| formula | case | theory | remark | result |
|---|---|---|---|---|
| amorphous HfO2 with 6.7 OH per 100 Å² of surface | reaction WF6 → WF5* + F*, 1.19 nm² cell | ωB97M-V//r2SCAN+rVV10 | r2SCAN+rVV10 missed its lab check on barriers; a higher saddle may lie on the way; one patch of a glass that a learned potential made; other bonds change too | ETS − E(separated reactants) -1.58 eV |
| two-atom system of uncharged H and Kr in free space | lowest electronic state found, relative to the separate atoms | scalar-relativistic PBE0 | not checked against measurements | pair potential V(r) at r = 0.25 Å 468.6 eV; pair potential V(r) at r = 0.3 Å 314.5 eV; pair potential V(r) at r = 0.35 Å 223.5 eV; pair potential V(r) at r = 0.4 Å 165.3 eV; pair potential V(r) at r = 0.45 Å 125.4 eV; pair potential V(r) at r = 0.5 Å 96.43 eV |
| wurtzite AlN with B on 4.17% of the cation sites and Lu on 4.17% of the cation sites | stress-free, one quasi-random Al44B2Lu2N48 cell, single domain | r2SCAN | not checked against measurements | piezoelectric stress constant e33 1.47 C/m²; piezoelectric stress constant e31 -0.55 C/m²; piezoelectric stress constant e15 -0.27 C/m²; e31,eff of a substrate-clamped thin film -1.00 C/m² |
| amorphous InGaZnO4 (cooled at 270 K/ps) | In atom (bonded to 6 O at 2.11 to 2.22 Å), defect-free, quenched sample 4 | r2SCAN with semicore states | such values missed their lab check, which had only other elements; a learned potential made the glass | indium-115 quadrupolar coupling C_Q 192 MHz |
| β-LiPb | - | r2SCAN | not checked against measurements; the lattice has imaginary phonons at 295 K in one or more functionals | fraction of the Fermi surface area on open sheets 67 %; closed electron pocket share of the Fermi surface area 18 %; relative Fermi surface area of closed hole-like pockets 15 % |
| amorphous TiO2 with 4.1 OH per nm² | Mo(CO)6 adsorbed, 1.46 nm² cell | r2SCAN+rVV10 | not checked against measurements; one patch of a glass that a learned potential made | non-dissociative adsorption energy (negative if bound) -0.71 eV |
| gas-phase reaction Rh(acac)(cod) → Rh(CH3)(cod) + CH3C(O)CHCO | acac: acetylacetonate, cod: 1,5-cyclooctadiene | RPBE//PBE0-D3(BJ) | the same calculation in ωB97M-V missed its lab check on main-group barriers; the saddle lies below the separated products; a bond opens before this saddle, over an unknown barrier | one-step enthalpy of activation, 298 K 165.5 kJ mol⁻¹ |
| the aqueous equilibrium [Sb(OH)3] + HSO4⁻ + H⁺ ⇌ [Sb(SO4)(OH)(H2O)2] | ligand, in any protonation state: sulfate | LC-ωPBE-D3(BJ)/SMD//B3LYP-D4 with no outer waters and a literature proton hydration energy | not checked against measurements, and ωB97M-V/SMD's mean absolute error on binding constants is 8.1 log units | decadic logarithm of Keq at 25 °C -2.7 |
| amorphous In-Ga-Zn oxide (In:Ga:Zn = 2:1:1) | O atom (bonded to 3 In; 2.98 Å from the defect) at an O vacancy holding one H (charge +1; as H on metal; the missing O was bonded to 1 In, 1 Ga and 1 Zn; nearest metals Ga at 1.7 Å, Zn at 2.1 Å, In at 2.1 Å, In at 3.6 Å and In at 3.8 Å) | r2SCAN | not checked against measurements; a learned potential made the glass; without the cell's charged background, about 0.2 eV higher per unit of positive charge; with the core hole its sign may differ | initial-state O 1s core-level binding energy shift relative to the O average in the defect-free film -0.52 eV; initial-state O 1s core-level binding energy shift relative to the same atom in the defect-free structure 0.31 eV |
| amorphous indium gallium zinc oxide with an atomic ratio of In:Ga:Zn = 1:1:4 | Zn atom (bonded to 4 O at 1.94 to 2.11 Å), defect-free, quenched sample 2 | HSE06 on r2SCAN geometries | such values missed their lab check; a learned potential made the glass | ⁶⁷Zn quadrupolar coupling constant C_Q -22.5 MHz |
| reactant adduct of the vapor-phase abstraction step MoOF4 + CH3 → MoOF3 + CH3F | doublet | ωB97X-D3(BJ) | - | entropy relative to the separated reactants at 298 K and 1 bar -110.6 J/(mol K); length of the additional Mo-C bond between the two reactants 2.87 Å; Mo-C Mayer bond order (extra bond between the reactants) 0.29; Hirshfeld fragment charge (first reactant) -0.10 e; net spin population on the first reactant fragment 0.13 |
| Mo(NH2)I2* decomposition to Mo(NH)I2* + H* over Mo/N-terminated β-Mo2N(001) | - | harmonic transition-state theory on RPBE//rev-vdW-DF2 | the program warned about an electronic state | log10(kf/s⁻¹) at 200 °C -1.7; log10(kf/s⁻¹) at 300 °C 1.1; log10(kf/s⁻¹) at 400 °C 3.0; log10 of the reverse rate constant in s⁻¹ at 300 °C, per site at unit coverages -1.3 |
| diamond cubic silicon | boron–nickel defect pair (B_{Si}–Ni_{i}), in its lowest form at each charge | HSEsol | - | ε(0/−) − Ev 0.41 eV; rate of change with pressure of ET − EV for the (0/-1) level -15 meV/GPa; d[EC − ε(0/-1)]/dP -2 meV/GPa |
| Pca2_1 Hf0.5Zr0.5O2(001) ferroelectric capacitor with CoAl(110) top and bottom electrodes in short circuit | 8 cation planes thick, ordered alloy, CsCl-type CoAl strained to fit the film, abrupt single-domain model, polarization counted from cubic fluorite, polarized from bottom to top, with one O moved from the film's outermost layer into the electrode at the bottom interface, one per 79 Å², neutral cell | RPBE on r2SCAN+rVV10 geometries | not checked against measurements; the electrode is strained by up to 6.9%; an unfinished lab check has two electrodes in the wrong order | ΔE for O transfer (film → electrode) 3.31 eV |
| an isolated pair of neutral Cr and Mo atoms | lowest electronic state found, relative to the separate atoms | scalar-relativistic CCSD(T) | not checked against measurements | pair potential V(r) at r = 0.3 Å 6828.1 eV; pair potential V(r) at r = 0.35 Å 4548.7 eV; pair potential V(r) at r = 0.4 Å 3165.1 eV; pair potential V(r) at r = 0.45 Å 2273.0 eV; pair potential V(r) at r = 0.6 Å 941.7 eV; pair potential V(r) at r = 0.7 Å 525.7 eV |
| CH adsorbed on Ru(0001) precovered with 9.8 CH per nm² | 1.02 nm² cell | r2SCAN+rVV10//rev-vdW-DF2 | the same calculation in rev-vdW-DF2 missed its lab check on clean surfaces | formation energy (reference species: CH4(g), H2(g)) 0.89 eV; ΔE_ads relative to the clean surface (positive = weaker adsorption) 0.44 eV |